compound & symmetry & method & E$_{f}$ [eV per atom] \\
\hline
AgPF$_{6}$ & R$\bar{3}$ & r²SCAN & -2.5 \\
Hf4C2BiP & P-6m2 & r²SCAN & -0.9 \\
silver copper sulfide (AgCu$_{3}$S$_{2}$) & Ibam & r²SCAN & -0.1 \\
NiCo2IrSe8 & P2/m & r²SCAN & -0.3 \\